At the r2SCAN level, Pb(B) in h-boron nitride (P63/mmc) (sublattice concentration 1/24) (remark: doubtful: it includes the strain energy of another functional's geometry) shows an energy of substitution of 7.36 eV.
At the HSE06 level, Na(Cd) in wurtz-stannite Cu2CdSiS4 (sublattice concentration 1/4) (remark: doubtful: it includes the strain energy of another functional's geometry) shows an energy of substitution of 0.17 eV.